Computed values

* P4N6O (space group Pnnm), As_{P} center (next to 4 N), 1-in-16 replacement: DD-r²SCANH calculated maximum gap around the Fermi energy 7.296 eV, calculated gap between the highest occupied and lowest unoccupied levels 7.296 eV
* GeO2 (space group Ama2), Se_{O} center (site 2 of 3), 1-in-24 replacement: HSE06 calculated maximum gap around the Fermi energy 3.784 eV, calculated gap between the highest occupied and lowest unoccupied levels 3.784 eV [measured: undoped GeO2 (amorphous): optical gap 5.6 eV (absorption edge, fused glass)]
* Bi2SSeCl2 (space group P3m1), Y substituting for Bi (next to 3 Cl and 3 Se), 1 in 8: r²SCAN0 calculated maximum gap around the Fermi energy 2.951 eV, calculated gap between the highest occupied and lowest unoccupied levels 2.951 eV
* Ba3PtAs4 (space group Immm), He_{i}^0 center, 40-atom host supercell: r²SCAN0 (remark: doubtful) calculated maximum gap around the Fermi energy 0.978 eV, calculated gap between the highest occupied and lowest unoccupied levels 0.978 eV
* BaPbCl4 (space group P4/mmm), V_{Cl}^0 center, 24-atom host supercell: mBJ calculated maximum gap around the Fermi energy 3.030 eV, calculated gap between the highest occupied and lowest unoccupied levels 1.288 eV
* MgCu2SiSSe3 (space group Cm), Cl_{S} center, 1-in-4 replacement: r²SCANh calculated maximum gap around the Fermi energy 1.297 eV, calculated gap between the highest occupied and lowest unoccupied levels 1.297 eV, total magnetic moment per cell 1 μ_B, highest spin moment of any atom 0.252 μ_B
* HMnNiO3 (space group Cmc21): HSE06 calculated maximum gap around the Fermi energy 3.462 eV, calculated gap between the highest occupied and lowest unoccupied levels 3.462 eV, highest spin moment of any atom 3.736 μ_B
* Lu2ScAlO6 (space group C2/m), V_{Lu}^0 center, 40-atom host supercell: r2SCAN calculated maximum gap around the Fermi energy 4.284 eV, calculated gap between the highest occupied and lowest unoccupied levels 0.000 eV
* Sc5AgS8 (space group I-4m2): PBEsol calculated maximum gap around the Fermi energy 1.288 eV, calculated gap between the highest occupied and lowest unoccupied levels 1.288 eV
* Ga4Al2PAs5 (space group P1), As_{Al}^0 center (site 1 of 2), 24-atom host supercell: DD-RSH-CAM calculated maximum gap around the Fermi energy 0.395 eV, calculated gap between the highest occupied and lowest unoccupied levels 0.395 eV
* KNbO3 (space group Pm): r²SCAN+D3(BJ)-ATM calculated maximum gap around the Fermi energy 2.455 eV, calculated gap between the highest occupied and lowest unoccupied levels 2.455 eV
* AgHS (space group C2/m): AM05 calculated maximum gap around the Fermi energy 0.483 eV, calculated gap between the highest occupied and lowest unoccupied levels 0.483 eV
* ordered Hf0.5Zr0.5S0.75Se1.25 (space group P1), P_{Se} center (site 4 of 5), 1-in-10 replacement: HSE06+D3(BJ) calculated maximum gap around the Fermi energy 0.422 eV, calculated gap between the highest occupied and lowest unoccupied levels 0.000 eV
* Cs2CoS2F (space group P-3m1): GW (G0W0 from r²SCAN) calculated maximum gap around the Fermi energy 1.723 eV, calculated gap between the highest occupied and lowest unoccupied levels 1.723 eV
* MgHg2STe2 (space group Cm): DD-r²SCANH calculated maximum gap around the Fermi energy 0.927 eV, calculated gap between the highest occupied and lowest unoccupied levels 0.927 eV
* AgInHfS4 (space group Imma), neutral Ag-on-Hf antisite, 56-atom cell: HSEsol calculated maximum gap around the Fermi energy 0.891 eV, total magnetic moment per cell 1 μ_B, highest spin moment of any atom 0.170 μ_B